We ran optB88-vdW on Cd$_2$HgZnSe$_2$S$_2$ in Pmm2, no. 25 (remark: doubtful: it includes the strain energy of another functional's geometry) and found that its energy of mixing from Cd2HgZnSe4 and Cd2HgZnS4 in the Pmm2 structure is 8.350 meV/atom.